abstraction reaction Co(TMEDA)Cl2 + CH3 -> Co(CH3N(CH2)CH2CH2N(CH3)CH3)Cl2 + CH4 (gas phase), tmeda: tetramethylethylenediamine by ωB97X-D3(BJ) (remark: spin-contaminated) -> Hirshfeld charge of Co in the first product 0.19 e
the gas-phase abstraction Co(Me-amd)2 + CH3 → Co(CH3NC(CH2)NCH3)(Me-amd) + CH4, Me-amd: N,N'-dimethylacetamidinate by ωB97X-D3(BJ) (remark: a ground state's spin is unsure) -> Hirshfeld charge of Co in the first product 0.37 e